transition-state theory on rev-vdW-DF2//r²SCAN+rVV10 predicts that the reaction O-H* + MoOF4 → O-MoOF3* + HF on β-Si3N4(0001) with 6.0 × 10¹⁴ cm⁻² OH and 6.0 × 10¹⁴ cm⁻² NH (at a gas pressure of 10 Pa, in a 1.50 nm² simulation cell) (remark: this method missed its lab check on sticking probabilities; from a constrained structure, not a true saddle; the slab has a lower form; with estimated vibrations) has a log10 of the reaction probability per collision (250 °C) of -6.5. r2SCAN gives AlB2-type HfB2 (space group P6/mmm) (r2SCAN structure) a product ρλ of resistivity and mean free path (constant mean free path, along a) of 21.1 ×10⁻¹⁶ Ω m², a product ρλ of resistivity and mean free path (constant mean free path, along c) of 23.3 ×10⁻¹⁶ Ω m² and a product ρλ of resistivity and mean free path (constant mean free path, from the conductivity's mean over directions) of 21.8 ×10⁻¹⁶ Ω m². LDA predicts that anatase-type TiO2 with Ti-site co-doping by 2 Y and 1 Mo per 8 formula units (lowest-energy config. found, stress = 0, SG P1, ideal anatase axes, a ≤ b, single domain, const. strain, T = 0 K) (remark: the same calculation in r2SCAN+rVV10 missed its lab check; the anatase cell is partly reconstructed; the cell is polar, so this may be a frozen ferroelectric's response) has a permittivity between fields of ±1 MV/cm (along b) of 63.4, a polarization induced by 1 MV/cm (along b, in the stiffer sense) of 5.39 μC/cm², an energy density stored at 1 MV/cm (along b, in the stiffer sense) of 2.32 J/cm³, a polarization induced by 1 MV/cm (along b, in the softer sense) of 5.67 μC/cm² and an energy density stored at 1 MV/cm (along b, in the softer sense) of 2.40 J/cm³. B2GP-PLYP-D3(BJ)//ωB97X-D3(BJ) gives the electron-induced ion-pair dissociation of gaseous FeF2(CO)3 into CO⁺ and FeF2(CO)2⁻ (remark: not checked against measurements; a ground state's spin is unsure) a thermochemical threshold energy at 0 K of 12.67 eV. r²SCAN on r²SCAN+rVV10 geometries gives a C atom (bonded to O and Co; one of 2 alike) of intact adsorbed Co(CO)3(NO) on Si(100)-p(2×2) (clean, buckled dimers) (at a coverage of 0.85/nm²) a Bader charge of C (ground state) of 0.96 e and a range of the initial-state C 1s shifts over the like atoms (highest less lowest) of 0.11 eV. r²SCAN + Boltzmann transport with a constant mean free path gives the Y-Zn compound YZn3 (space group Pnma, orthorhombic) (r2SCAN-optimized geometry with lattice parameters b < a < c) (remark: not checked against measurements) a transverse orbital magnetoresistance Δρ/ρ (averaged over three axes, with field times mean free path at 100 T nm) of 2.3 %, a transverse orbital magnetoresistance Δρ/ρ (averaged over three axes, with field times mean free path at 1000 T nm) of 52 %, a longitudinal orbital magnetoresistance Δρ/ρ (averaged over three axes, with field times mean free path at 100 T nm) of 0.78 % and a longitudinal orbital magnetoresistance Δρ/ρ (averaged over three axes, with field times mean free path at 1000 T nm) of 14 %. rev-vdW-DF2 predicts that S in place of one Ru atom 3.0 Å below the Ru(10-10) surface has a height of S above the clean surface's top atoms of -3.34 Å, a displacement of S from the lattice site of 0.50 Å, a distance from S to the nearest Ru of 2.33 Å, a Bader charge of S of -0.42 e and a largest displacement of a host atom of 0.11 Å. r²SCAN+rVV10 predicts that the reaction Al* + ZrCl4(g) → [1 Zr in Al's place, with 1 Cl adsorbed]* + AlCl3(g) at a top Al atom (originally bonded to 3 O) on clean α-Al2O3(0001) (simulation cell with a 1.37 nm² cross-section parallel to the surface) (remark: not checked against measurements) has a reaction energy of the conversion of -0.35 eV. r²SCAN+rVV10 + spin-orbit coupling predicts that Ru adatom on free-standing monolayer 2H-MoS2 (remark: such values missed their lab check) has a transition level above valence band (+1/0) of 0.53 eV, a transition level below conduction band (+1/0) of 1.20 eV, a transition level relative to the vacuum level (+1/0) of -5.60 eV, a transition level above valence band (0/-1) of 1.59 eV, a transition level below conduction band (0/-1) of 0.14 eV and a transition level relative to the vacuum level (0/-1) of -4.54 eV. rev-vdW-DF2 predicts that CH3NC(CH3)NCH2 on Al/Sc-terminated Al3Sc(111) in the presence of preadsorbed nitrogen (12.1 × 10¹⁴ atoms/cm²) (1.16 nm² of surface per periodic cell) (remark: the surface itself rearranges; the layer has a lower arrangement that the search missed; may include a further rebuilding of the surface) has a net Bader charge on the adsorbate of -1.59 e, a work function change on adsorption of -1.75 eV and a highest harmonic wavenumber of the adsorbate of 3047 cm-1. RPBE//rev-vdW-DF2 gives the reaction 2 Ni(PF3)4(g) + 1/2 Si2Cl6(g) + 3/2 H2(g) → Ni2Si(s) + 8 PF3(g) + 3 HCl(g) (remark: this method missed its lab check, putting depositions too far uphill) an electronic reaction energy of 3.36 eV, a reaction free energy with each gas at 1 bar (200 °C) of -2.40 eV, a reaction free energy with each gas at 1 bar (300 °C) of -3.49 eV and a reaction free energy with each gas at 1 bar (400 °C) of -4.56 eV. scalar-relativistic MP2 predicts that a single gas-phase pair of neutral H and Sn atoms (lowest potential curve found, separated-atom asymptote set to zero) (remark: not checked against measurements) has an interaction energy (1.2 Å apart) of 1.783 eV, an interaction energy (1.3 Å apart) of -0.056 eV and an interaction energy (1.4 Å apart) of -1.208 eV. r2SCAN gives an O atom (bonded to 2 In and 1 Zn; to 2 In and 2 Zn without the defect; 2.75 Å from the defect) at an O vacancy holding one H (charge +1; as H on metal; the missing O was bonded to 1 In, 1 Ga and 2 Zn; nearest metals Ga at 1.9 Å, Zn at 2.3 Å, Zn at 2.4 Å, In at 2.5 Å and Zn at 3.2 Å) in amorphous InGaZnO4 (remark: such values missed their lab check; a learned potential made the glass) a quadrupole coupling C_Q of ¹⁷O of 4.87 MHz and a field-gradient asymmetry η of 0.24. scalar-relativistic r²SCAN predicts that a single gas-phase pair of neutral He and Sc atoms (unrestricted formalism, lowest electronic state obtained) has an expectation value of S² (0.25 Å apart) of 3.75, an expectation value of S² (0.3 Å apart) of 3.75, an expectation value of S² (0.35 Å apart) of 3.75, an expectation value of S² (0.4 Å apart) of 3.75, an expectation value of S² (0.45 Å apart) of 3.75 and an expectation value of S² (0.5 Å apart) of 3.75. r2SCAN gives an In atom (bonded to 6 O at 2.11 to 2.30 Å) in amorphous InGaZnO_x (In/Ga/Zn molar ratio 2/1/2) (pristine structure from quench run 3) (remark: such values missed their lab check, which had only other elements; a learned potential made the glass) a quadrupole coupling C_Q of ¹¹⁵In of 192 MHz and a field-gradient asymmetry η of 0.68. r²SCAN+rVV10 predicts that an isolated Se atom on a suspended pristine bilayer of hexagonal SiO2 (transition-state structure for through-plane transport) has a deformation energy of the sheet of 0.20 eV and a net spin moment of 2 μB. PBEsol on HSE06 geometries predicts that Cu on Zn's site next to N on O's site in wurtzite ZnO (space group P63mc) (charge 0, spin 1, about C1 symmetry, nucleus: Cu with 1 N at 1.82 Å and 3 O at 1.98 to 2.02 Å, part of the defect and with the most spin) has a net spin on the atom (in its Voronoi cell) of 0.696 electrons. r²SCAN+rVV10 gives the etch step *ReF3 + *F → ReF4(g) (the Re is an adatom, and takes F from the terrace) on Re(0001) bearing 3.8 terrace F per nm² (simulation cell with a 1.05 nm² cross-section parallel to the surface) (remark: not checked against measurements; the path was followed in a higher electronic state) a reaction energy (to the adsorbed products, before desorption) of 0.27 eV. HSE06 on r²SCAN geometries gives 3C-SiC (F-43m) with Te on 3.7% of the Si sites (1.8×10²¹ cm⁻³) (periodic array of neutral dopants, at the undoped r2SCAN lattice, site symmetry -43m, no spin-orbit coupling) (remark: not checked against measurements) a theoretical band gap of the undoped host of 2.224 eV. r²SCAN+rVV10 with HSE06 band edges gives interstitial Ni in zinc-blende GaSb (space group F-43m) (in the growth that favours it most, with chemical potentials relative to the elements of -0.53 eV for Ni) (remark: an unsure finite-size correction; a lower state may be missing; the defect may not keep this charge in a larger cell; not checked against measurements) a formation energy with Fermi level at valence band top (charge +3) of 2.75 eV and a formation energy with Fermi level at valence band top (charge +1) of 2.03 eV. HISS gives an N vacancy near the interface of Si3N4 on the polar faces of Al0.25Ga0.75N (2.3 Å into the amorphous Si3N4 from interface 2, the N face, (000-1), of Al0.25Ga0.75N against Si3N4, at a site bonded to 3 Si) (remark: one site in one model; includes a wider rearrangement of the stack; the defect moves or rebonds away from this site; not converged with the cell's size; the same calculation in HSE06 missed its lab check) a transition level above valence band of Al0.25Ga0.75N (+3/-1) of 3.40 eV. scalar-relativistic r²SCAN gives an isolated pair of neutral P and Xe atoms (lowest electronic state found) a highest occupied orbital energy (0.25 Å apart) of -2.81 eV, a highest occupied orbital energy (0.3 Å apart) of -3.41 eV, a highest occupied orbital energy (0.35 Å apart) of -2.62 eV, a highest occupied orbital energy (0.4 Å apart) of -1.93 eV, a highest occupied orbital energy (0.45 Å apart) of -2.14 eV and a highest occupied orbital energy (0.5 Å apart) of -3.15 eV. optB88-vdW//rev-vdW-DF2 predicts that an adlayer of SiH on Mo(321) (1.11 nm² cell) has a mean formation energy per adsorbate (0.9 per nm², against SiH4(g) and H2(g)) of -1.69 eV, a mean formation energy per adsorbate (3.6 per nm², against SiH4(g) and H2(g)) of -1.63 eV, a mean formation energy per adsorbate (5.4 per nm², against SiH4(g) and H2(g)) of -1.53 eV, a mean formation energy per adsorbate (7.2 per nm², against SiH4(g) and H2(g)) of -1.44 eV, a mean formation energy per adsorbate (9.0 per nm², against SiH4(g) and H2(g)) of -1.36 eV and a mean formation energy per adsorbate (10.8 per nm², against SiH4(g) and H2(g)) of -1.32 eV. scalar-relativistic CCSD(T) predicts that a single gas-phase pair of neutral Cl and Bi atoms (lowest potential curve found, separated-atom asymptote set to zero) (remark: not checked against measurements; lacks spin-orbit coupling, which matters here) has an interaction energy (1 Å apart) of 178.0 eV, an interaction energy (1.1 Å apart) of 119.5 eV, an interaction energy (1.2 Å apart) of 80.85 eV, an interaction energy (1.3 Å apart) of 54.39 eV, an interaction energy (1.4 Å apart) of 35.99 eV and an interaction energy (1.5 Å apart) of 23.16 eV.